First-principles data

InGaZnO4 in P2/m, (F_O–Li_Zn) defect complex, with its cations ordered, in its lowest form at each charge by HSEsol (remark: the supercell may bias an open shell's anisotropy; not checked against measurements) => minimum eigenvalue of the elastic dipole tensor P(q = +1), electron chemical potential at the VBM (positive for a defect that expands the host) 1.3 eV, middle of the three eigenvalues of the elastic dipole P, charge state q = +1, Fermi level pinned at the VBM, P > 0 for expansion 1.5 eV, maximum eigenvalue of the elastic dipole tensor Pij for q = +1 and EF = E_VBM (positive = expansive) 2.5 eV
gas-phase reaction BH2(NiPr2) → BH2(NHiPr) + propene by ωB97M(2)//PBE0-D3(BJ) (remark: not checked against measurements) => one-step enthalpy of the transition state relative to the reactants at 298 K 350.2 kJ mol⁻¹
wurtzite BeO in P63mc, B on Be's site, charge +1 by r2SCAN (remark: such values missed their lab check) => initial-state chemical shift of the O 1s binding energy with respect to the defect-free host, averaged over 4 atoms located 1.5 Å from the center of the defect 1.65 eV
[VF2(H2O)4]⁺(aq) + F⁻(aq) ⇌ [VF3(H2O)3](aq) + H2O by r²SCAN-D4/SMD//B3LYP-D4 with 12 explicit outer waters (remark: the same calculation in ωB97M-V/SMD missed its lab check; the method's mean absolute error on like measurements is 1.9 log units) => log K for binding at 25 °C 0.1
gas-phase ion-pair formation e⁻ + SiMe3(OEt) → SiMe3⁺ + OEt⁻ + e⁻ by r²SCAN-D4//ωB97X-D3(BJ) (remark: not checked against measurements) => thermodynamic threshold energy at 0 K 9.48 eV
the gas-phase ion-pair formation e⁻ + CCl2Br2 → CCl2Br⁺ + Br⁻ + e⁻ by B2GP-PLYP-D3(BJ)//ωB97X-D3(BJ) (remark: not checked against measurements) => thermodynamic threshold energy at 0 K 6.88 eV
SnSe2 on GaSe (antiparallel heterobilayer, AbbA CbA stacking), sites lettered from the bottom, anions in capitals, strained to a common lattice by HSE06-D3(BJ) on r²SCAN+rVV10 geometries (remark: not checked against measurements) => electrostatic potential jump from the vacuum below to the vacuum above -29.3 mV
substitutional C impurity at a lattice site 4.5 Å beneath the (111) surface of Pd, C relaxes off the site by RPBE on rescaled rev-vdW-DF2 geometries (remark: the same calculation in rev-vdW-DF2 missed its lab check on pure metals) => ΔE for host + CH4(g) → host with C in place of one Pd + 2 H2(g) + Pd(s) 2.73 eV
the gas-phase dissociation InH3(OMe2)⁺ (rearranged) → InH2(OMe2)⁺ + H by ωB97M-V//ωB97X-D3(BJ) (remark: not checked against measurements; DFT may falsely share the charge between the ion's pieces) => ΔE_diss(0 K) 0.13 eV
surface reaction Mo(NH2)I(ads) → Mo(NH)I(ads) + H(ads) on the Mo/N-terminated (001) plane of β-Mo2N by harmonic transition-state theory on optB88-vdW//rev-vdW-DF2 (remark: the same calculation in rev-vdW-DF2 missed its lab check on barriers; the program warned about an electronic state) => log10 kf(200 °C) in s⁻¹ 1.4, log10 kf(300 °C) in s⁻¹ 3.5, log10 kf(400 °C) in s⁻¹ 5.0, 300 °C reverse rate constant per site at unit coverages, log10(k/s⁻¹) 1.8
electron-induced dipolar dissociation of gaseous Ge(O)H into H⁻ and GeO⁺ by CCSD(T)//ωB97X-D3(BJ) (remark: not checked against measurements) => thermodynamic threshold energy at 0 K 10.91 eV
a-In-Ga-Zn-O (In:Ga:Zn = 5:1:6) containing an F_i defect, at a site where it rests at charge -1 as a fluoride ion, with F bonded to Zn at 1.98 Å, In at 2.14 Å, Zn at 2.29 Å, Fermi level at the conduction band minimum, against ½F2 by DD-PBE0 (remark: a learned potential made the glass; not checked against measurements; one site in one model) => formation energy in charge state -1 -3.76 eV
α-cristobalite SiO2(101) surface with 4.9 single silanol groups per nm², O atom (in C4H10AlO4; bonded to O and C; accepting an H bond from O) of the adsorbed product of the step O-AlMe(OiPr)* + O3 → O-Al(OiPr)(CH2-OOOH)* (earlier: AlMe2(OiPr) monomer binds at O-H and loses Me as CH4), coverage 0.61 per nm² by PBEsol ΔSCF on r²SCAN+rVV10 geometries (remark: its lab check passed, but had no case like this; the product may have lower forms) => O 1s XPS peak position on a binding-energy scale zeroed at the adsorbate-free surface's vacuum level and calibrated with one measured line 540.11 eV, O 1s binding energy shift relative to the substrate peak 2.17 eV
HfSi in Pnma, N substituting for Si in an off-center position by RPBE (remark: not checked against measurements) => formation energy above that of the most favorable N site, at the Hf-rich extreme where the formation energy of a native defect falls to zero 0.00 eV, formation energy above that of the most favorable N site, at the Si-rich extreme where the formation energy of a native defect falls to zero 1.20 eV, formation energy relative to the most stable N site, at the midpoint of the chemical potential range 0.00 eV
HCl* + O* → OH* + Cl* on the Si-terminated PtSi(011) surface (b < a < c) by r²SCAN+rVV10//rev-vdW-DF2 (remark: not checked against measurements; the surface itself rearranges) => ΔrE for separately adsorbed species -2.66 eV
amorphous HfO2 on amorphous InGaZn4O7, Hf atom (bonded to 5 O at 2.02 to 2.42 Å and 1 N at 2.16 Å; bonded to the added N; 0.3 Å into the amorphous HfO2 from the interface) at an O vacancy with added NH (charge 0; 1.2 Å into the amorphous InGaZn4O7 from the interface) in a stack by PBEsol ΔSCF on HSE06 geometries (remark: atoms' shifts narrowly missed their lab check; one small model of the interface; the frozen core made Hf's shifts 21% too large in test molecules) => ΔBE(Hf 4f) vs. the interior mean of defect-free amorphous HfO2 -0.08 eV, Hf 4f binding energy shift due to initial-state effects, relative to the line averaged over the interior of the amorphous HfO2 before the defect is introduced -0.01 eV, total minus initial-state Hf 4f BE shift, both measured from the mean line inside the amorphous HfO2 with the defect absent -0.07 eV
bare Cu(111), reaction Hf(OtBu)4 → C16H35HfO4* + H* (by C-H scission; Hf(OtBu)4 = tetrakis(tert-butoxo)hafnium), 1.48 nm² cell by optB88-vdW//r²SCAN+rVV10 (remark: not checked against measurements) => reaction energy from the separated reactants to the adsorbed products, with the surface annealed -0.40 eV
wurtzite-type AlN with scandium substituted on 33.3% of the cation sites, (0001) film at -1% biaxial strain, one quasi-random Al32Sc16N48 cell by r²SCAN+rVV10 (remark: this method missed its lab check) => electromechanical coupling factor kt² 15.4 %
gaseous GeCl2(OiPr), name: dichloro(isopropoxo)germanium by ωB97X-D3(BJ) => shortest central atom–ligand distance d(Ge–Cl) 2.145 Å, max. central atom-ligand distance d(Ge-Cl) 2.164 Å, Ge-O internuclear distance 1.761 Å, bond angle ∠(Cl–Ge–Cl) 109 degrees, minimum bond angle θ(Cl–Ge–O) 105 degrees, largest Cl–Ge–O bond angle 108 degrees
Cl occupying a Ni site at the coincidence-site-lattice Σ9 (221)[1-10] symmetric tilt boundary in CsCl-type NiAl, one solute atom per 0.74 nm² by PBEsol (remark: not checked against measurements) => min E_seg vs. substitutional solute in bulk NiAl (E_seg < 0: segregation favored) -0.90 eV
Si (Fd-3m) with Ga on 3.12% of the Si sites (1.5×10²¹ cm⁻³), periodic array of neutral dopants, at the undoped r2SCAN lattice, no spin-orbit coupling by r2SCAN (remark: the same calculation in HSE06 missed its lab check) => optical m* (undoped host, RBA, same hole density p) 0.393 mₑ, unscreened plasma energy of the undoped host in the rigid-band approximation at the same hole concentration 2.33 eV
an isolated pair of neutral Al and La atoms, lowest electronic state found, head-on collision, by centre-of-mass energy by scalar-relativistic ωB97M-V (remark: not checked against measurements) => minimum approach distance at an energy of 1000 eV 0.551 Å, minimum approach distance at an energy of 3000 eV 0.3715 Å
aqueous conversion of [Fe(C2H8NO)2(OH)2(H2O)2]³⁺ (octahedral, sextet, ligand bound by 2 alcohol OH, protonated at amine N ×2 and coordinated alcohol O ×2) to [Fe(C2H7NO)(C2H8NO)(OH)(H2O)3]³⁺ (octahedral, sextet, ligand bound by 1 alcohol O and 1 alcohol OH, protonated at amine N ×2 and coordinated alcohol O), balanced by liquid water; ligand, in any protonation state: ethanolamine by LC-ωPBE-D3(BJ)/SMD//B3LYP-D4 with no outer waters (remark: not checked against measurements) => standard Gibbs free energy change at 25 °C -3.2 kJ mol⁻¹
a Si vacancy near the interface of pseudomorphic Si0.75Ge0.25 on Si(001), 2.1 Å into the Si0.75Ge0.25 from interface 1, at a site bonded to 4 Si by TASK (remark: one site in one model; one charge is only metastable; a nearby site is lower; a lower state of another sort isn't counted; the same calculation in HSE06 missed its lab check) => defect transition level (+2/+1) above EV of Si0.75Ge0.25 -0.35 eV, defect transition level (+1/0) above EV of Si0.75Ge0.25 -0.34 eV